Computed values

Calculations on an Al–vacancy defect pair (Al_Ga–V_Ga) in wurtzite GaN (charge -1, C1 symmetry, local vibrational mode: the 5th highest of 5, in a phonon gap) with r2SCAN meta-GGA yield a fraction of the mode's kinetic energy localized on the defect's Al atom of 0.34, a modal KE fraction (nearby N, maximum of 3 values) of 0.11, a fraction of the mode's kinetic energy on a nearby N atom (2nd largest contribution among 3 such atoms) of 0.07, a fraction of the mode's kinetic energy on a nearby N atom (3rd largest contribution among 3 such atoms) of 0.06, a fraction of the mode's kinetic energy on an N atom 1.91 Å from the defect's Al (larger fraction of 2 such atoms) of 0.03 and a mode KE fraction on one nearby Ga of 0.03.

Calculations on a N–vacancy defect pair (N_O–V_Al) in theta-Al2O3 (charge +4, at a 3-fold site of O, Cs symmetry, local vibrational mode: the highest of 3) with r2SCAN meta-GGA (remark: the structure may be metastable in r2SCAN) yield a fraction of the mode's kinetic energy localized on the defect's N atom of 0.71, a fraction of the mode's kinetic energy on an O atom 1.25 Å from the defect's N (largest fraction among 3 such atoms) of 0.17, a fraction of the mode's kinetic energy on an O atom 1.25 Å from the defect's N (2nd largest fraction among 3 such atoms) of 0.05 and a fractional contribution to the mode's kinetic energy from the 3rd largest contributor of 3 oxygen atoms 1.25 Å from the defect's nitrogen of 0.05.

Calculations on N on B's site next to a vacancy of B in h-BN (P63/mmc) (at the measured lattice, charge 0, Cs symmetry, local vibrational mode: the only one, mainly a stretch of N-N) with r2SCAN meta-GGA (remark: may lie within the host's longitudinal optical band) yield a fraction of the mode's kinetic energy localized on the defect's N atom of 0.41, a fraction of the mode's kinetic energy on one N atom 1.24 Å from the defect N atom of 0.30, a fraction of the mode's kinetic energy on one N atom 1.40 Å from the defect N atom of 0.04 and an angle between the c axis and the displacement of the defect N atom of 90 degrees.

Calculations on Ge on Y's site next to Si on Y's site in cubic Y2O3 (Ia-3) (charge +2, C1 symmetry, local vibrational mode: the highest of 4 found about its light atoms, mainly a stretch of O-Si) with r2SCAN meta-GGA yield a normalized kinetic energy distribution (KED) weight in the mode for a neighboring O atom 1.66 Å away from the defect's Si of 0.61, a fraction of the mode's kinetic energy localized on the defect's Si atom of 0.32, a normalized kinetic energy distribution (KED) weight in the mode for a neighboring O atom 1.69 Å away from the defect's Si of 0.03 and a displacement angle θ relative to ⟨111⟩ (defect Si) of 21 degrees.

Calculations on a C–vacancy defect pair (C_P–V_P) in ZB InP (charge +2, Cs symmetry, local vibrational mode: the 3rd highest of 3, mainly a stretch of In-C) with r2SCAN meta-GGA yield a fraction of the mode's kinetic energy localized on the defect's C atom of 0.94, a normalized kinetic energy distribution (KED) weight in the mode for a neighboring In atom 2.27 Å away from the defect's C of 0.03 and a displacement angle θ relative to ⟨111⟩ (defect C) of 12 degrees.

Calculations on a P–Y defect pair (P_Ge–Y_Ge) in alpha-quartz GeO2 (charge 0, C1 symmetry, local vibrational mode: the 7th highest of 9, mostly of atoms other than the defect's P, in a phonon gap) with r2SCAN meta-GGA yield a normalized kinetic energy distribution (KED) weight in the mode for a neighboring O atom 1.54 Å away from the defect's P of 0.28, a fraction of the mode's kinetic energy on an O atom 1.56 Å from the defect's P (larger fraction of 2 such atoms) of 0.19, a mode kinetic energy fraction on O at 1.56 Å from the defect P atom (lower value of 2 such neighbors) of 0.14, a normalized kinetic energy distribution (KED) weight in the mode for a neighboring O atom 1.49 Å away from the defect's P of 0.13, a fraction of the mode's kinetic energy localized on the defect's P atom of 0.08 and a mode KE fraction on one nearby Ge of 0.02.

Calculations on an O–P defect pair (O_Se–P_Se) in 2H-WSe2 (2H polytype, at the measured lattice, charge 0, C1 symmetry, local vibrational mode: the 7th highest of 7, mostly of atoms other than the defect's O and P, in a phonon gap) with r2SCAN meta-GGA yield a greater of the fractional contributions to the mode kinetic energy from the 2 W neighbours 2.06 Å away from the O of the defect of 0.23, a kinetic energy distribution (KED) fraction for one tungsten atom 2.07 Å from the defect's oxygen of 0.19, a lower of the kinetic energy distribution (KED) fractions for the 2 tungsten atoms 2.06 Å from the defect's oxygen of 0.19 and a mode KE fraction on one nearby Se of 0.06.

With r2SCAN meta-GGA, we obtain for a N–Te defect pair (N_As–Te_As) in ZB GaAs (charge +1, Cs symmetry, local vibrational mode: the 3rd highest of 3) a fraction of the mode's kinetic energy localized on the defect's N atom of 0.94, a kinetic energy distribution (KED) fraction for one gallium atom 2.09 Å from the defect's nitrogen of 0.02 and a displacement angle θ relative to ⟨111⟩ (defect N) of 10 degrees.

Calculations on B on C's site next to Mg on C's site in C (Fd-3m) (charge 0, Cs but nearly C3v symmetry, local vibrational mode: the 2nd highest of 2) with r2SCAN meta-GGA yield a fraction of the mode's kinetic energy localized on the defect's B atom of 0.29, a greater of the fractional contributions to the mode kinetic energy from the 2 C neighbours 1.52 Å away from the B of the defect of 0.23, a lower of the kinetic energy distribution (KED) fractions for the 2 carbon atoms 1.52 Å from the defect's boron of 0.22 and a displacement angle θ relative to ⟨110⟩ (defect B) of 0 degrees.

Calculations on a Si–vacancy defect pair (Si_Hf–V_O) in ferroelectric orthorhombic HfO2 (charge +2, at a 3-fold site of O, C1 symmetry, local vibrational mode: the 2nd highest of 2, mainly a stretch of O-Si) with r2SCAN meta-GGA (remark: the structure may be metastable in r2SCAN; may lie within the host's longitudinal optical band) yield a normalized kinetic energy distribution (KED) weight in the mode for a neighboring O atom 1.67 Å away from the defect's Si of 0.37, a fraction of the mode's kinetic energy localized on the defect's Si atom of 0.31, a normalized kinetic energy distribution (KED) weight in the mode for a neighboring O atom 1.69 Å away from the defect's Si of 0.05 and a normalized kinetic energy distribution (KED) weight in the mode for a neighboring O atom 1.70 Å away from the defect's Si of 0.03.

With r2SCAN meta-GGA, we obtain for N on O's site next to a vacancy of Zn in wurtzite ZnO (P63mc) (charge +1, C1 symmetry, local vibrational mode: the 3rd highest of 3, in a phonon gap) (remark: the defect's name may not fit its relaxed structure) a fraction of the mode's kinetic energy localized on the defect's N atom of 0.71, a mode KE fraction on one nearby O of 0.08, a kinetic energy distribution (KED) fraction for one zinc atom 2.14 Å from the defect's nitrogen of 0.03, a normalized kinetic energy distribution (KED) weight in the mode for a neighboring O atom 1.24 Å away from the defect's N of 0.02, a kinetic energy distribution (KED) fraction for one zinc atom 2.18 Å from the defect's nitrogen of 0.02 and an angle between the c axis and the displacement of the defect N atom of 29 degrees.

With r2SCAN meta-GGA, we obtain for a B–P defect pair (B_Ge–P_Ge) in zinc-blende SiGe (an ordered alloy, charge 0, Cs symmetry, local vibrational mode: the highest of 10) a fraction of the mode's kinetic energy localized on the defect's B atom of 0.81, a greater of the fractional contributions to the mode kinetic energy from the 2 Si neighbours 2.10 Å away from the B of the defect of 0.09, a lower of the kinetic energy distribution (KED) fractions for the 2 silicon atoms 2.10 Å from the defect's boron of 0.09 and a displacement angle θ relative to ⟨110⟩ (defect B) of 0 degrees.